First-principles data

- Heusler GaNi2Zr (111) (Fm-3m), terminated by a half-occupied layer of Ni, with Zr beneath: r2SCAN meta-GGA work function 3.6 eV